{"compound": "Tl3Cd2I7", "space_group": "Pbam", "system": "(010) surface, 14.7 Å film", "method": "PBEsol", "EA [eV]": 3.80}
{"compound": "NbVCo2", "space_group": "P4/mmm", "method": "HISS", "magnetic moment per atom [μB per atom]": 0.87}
{"compound": "BaFeSi3", "space_group": "I4mm", "system": "neutral vacant Fe site (Va_Fe), 25 atoms/cell", "method": "TM", "density of states N(E) averaged over approximately EF ± 0.4 eV [states/eV per atom]": 0.572}
{"compound": "CsNaHgF6", "space_group": "P312", "method": "SevenNet-l3i5 (machine-learned potential)", "remark": "without LO-TO splitting", "highest optical phonon frequency at Γ [cm-1]": 477}
{"compound": "Fe2Co3Ge", "space_group": "P-3m1", "system": "(10-10) surface, 13.8 Å film", "method": "LDA", "WF [eV]": 4.65}
{"compound": "Pt2B", "space_group": "P6_3/mmc", "system": "Au dopant on a Pt site (Au_Pt), 1 of 16 replaced", "method": "rVV10", "substitution energy [eV]": 0.61}
{"compound": "ZrAuGa", "space_group": "Pnma", "method": "PBEsol", "density of states N(E) averaged over approximately EF ± 0.4 eV [states/eV per atom]": 0.391}
{"compound": "MgCu3Ga2", "space_group": "P6_3/mmc", "system": "(10-10) slab, 7.2 Å slab", "method": "r2SCAN", "WF [eV]": 4.35}
{"compound": "FePt2Ni", "space_group": "I-4m2", "method": "r2SCAN", "cell parameter a [Å]": 3.752, "length of lattice vector c [Å]": 7.701, "theoretical density [g/cm^3]": 15.46, "average distance from each atom to its closest neighbor [Å]": 2.653, "shortest interatomic contact [Å]": 2.653, "measured": "FePt2Ni (ferronickelplatinum, P4/mmm): density 15.39 g/cm³"}
{"compound": "L12 VCo3", "system": "Au dopant on a vanadium site (Au_V), 1 of 8 replaced", "method": "HSE06", "substitution energy [eV]": 3.74}
{"compound": "Ni7Ag2", "space_group": "P-31m", "method": "PBEsol", "density of states N(E) averaged over approximately EF ± 0.4 eV [states/eV per atom]": 1.444, "spin polarisation in the vicinity of the Fermi level [%]": -62.97, "highest spin magnetic moment among all atomic sites [μB]": 0.633}
{"compound": "Au3Ag2In2", "space_group": "C2/m", "system": "(100) slab, 11.8 Å slab", "method": "r2SCAN", "remark": "doubtful: it includes the strain energy of another functional's geometry", "surface energy σ [J m-2]": 0.65}
{"compound": "RuWO5", "space_group": "Amm2", "system": "S dopant on an O site (S_O) (next to 2 Ru and 1 W), 1 of 20 replaced", "method": "AM05", "remark": "doubtful: it includes the strain energy of another functional's geometry", "substitution energy [eV]": 2.92}
{"compound": "Zr2Pt3Se10", "space_group": "C2/m", "system": "sheet, 2 layers", "method": "r²SCAN+D3(BJ)", "directionally averaged hole effective mass (harmonic mean) [m0]": 1.805}
{"compound": "ScPt2Zn3", "space_group": "P6/mmm", "system": "Ti dopant on a Sc site (Ti_Sc), 1 of 6 replaced", "method": "HSE06", "density of states N(E) averaged over approximately EF ± 0.4 eV [states/eV per atom]": 0.383, "spin polarisation in the vicinity of the Fermi level [%]": -5.52, "highest spin magnetic moment among all atomic sites [μB]": 0.936}
{"compound": "ordered PtSe0.25S1.75", "space_group": "Pm", "method": "PET-OMAD-S (machine-learned potential)", "remark": "doubtful: it includes the strain energy of another functional's geometry", "formation enthalpy [eV atom⁻¹]": -0.42}
{"compound": "AgGaP2Se6", "space_group": "P-31c", "system": "freestanding sheet, 2-layer", "method": "rev-vdW-DF2", "EA [eV]": 4.90}
{"compound": "ZrCuGe", "space_group": "P4/nmm", "method": "PBEsol", "B0 [GPa]": 149}
{"compound": "Ta3Nb4N7", "space_group": "Amm2", "method": "MVS", "density of states N(E) averaged over approximately EF ± 0.4 eV [states/eV per atom]": 0.053}
{"compound": "PbCd5S3Se3", "space_group": "Cm", "system": "neutral vacant S site (Va_S) (next to 4 Cd), 36-site supercell, all Δμ = 0 relative to the elemental phases", "method": "HSE06", "energy of formation [eV]": 2.92}
{"compound": "Cd2SnO4 (dicadmium stannate)", "space_group": "Pbam", "system": "Br dopant on an O site (Br_O) (4-fold site), 1 of 16 replaced", "method": "r2SCAN", "substitution energy [eV]": 3.46}
{"compound": "eta-carbide-type Ti3Cu3O", "system": "Bi dopant on a Ti site (Bi_Ti), 1 of 12 replaced", "method": "PBEsol", "density of states N(E) averaged over approximately EF ± 0.4 eV [states/eV per atom]": 0.814}
{"compound": "MgHg3SeTe3", "space_group": "R3m", "system": "(11-20) slab, 6.8 Å slab", "method": "r²SCAN+D4", "EA [eV]": 4.08}
{"compound": "Ba3Pt7Ga2", "space_group": "C2/m", "method": "HSE06", "calculated E_gap [eV]": 0.00}